Simulation summary

| formula | space group | case | method | result |
|---|---|---|---|---|
| Bi2 I1 La1 O4 (001) | P4/mmm | top layer half a plane of I, then Bi | r2SCAN meta-GGA | shift of the outer I atoms toward the vacuum, relative to the slab midplane -0.18 Å |
| calcium tin telluride (Ca5SnTe6) | C2/m | (10-1) face, top layer Ca5SnTe6, then Ca5SnTe6 | r2SCAN+rVV10 | shift of the outer Te atoms toward the vacuum, relative to the slab midplane 0.05 Å; shift of the outer Ca atoms toward the vacuum, relative to the slab midplane -0.12 Å; shift of the outer Sn atoms toward the vacuum, relative to the slab midplane -0.10 Å |
| rock-salt lead monoselenide (210) | Fm-3m | top layer PbSe, then PbSe | r2SCAN+rVV10 | shift of the outer Se atoms toward the vacuum, relative to the slab midplane -0.12 Å; shift of the outer Pb atoms toward the vacuum, relative to the slab midplane -0.24 Å |
| cesium technetium fluoride (Cs2TcF6) | P-3m1 | (10-10) face, top layer Cs, then F | r2SCAN meta-GGA | shift of the outer Cs atoms toward the vacuum, relative to the slab midplane -0.16 Å |
| HfMnSb2 | P-3m1 | (01-11) surface, ending in half a plane of Mn over Sb | r2SCAN meta-GGA | shift of the outer Mn atoms toward the vacuum, relative to the slab midplane -2.39 Å |
| V2CP MAX phase (0001) | P63/mmc | top layer half a plane of P, then V | r2SCAN meta-GGA | shift of the outer P atoms toward the vacuum, relative to the slab midplane 0.01 Å |
| Ir-In compound IrIn3 | Pnma | (010) face, top layer In, then IrIn | r2SCAN meta-GGA | shift of the outer In atoms toward the vacuum, relative to the slab midplane -0.12 Å |
| strontium bismuth phosphide (Sr3BiP) | Pnma | (100) face, top layer 2 Sr, then Bi | r2SCAN+rVV10 | shift of the outer Sr atoms toward the vacuum, relative to the slab midplane -0.48 Å |